* La2Ni7Al3 [P2/m]: DFT (r2SCAN) single-crystal elastic constant C46 3.9 GPa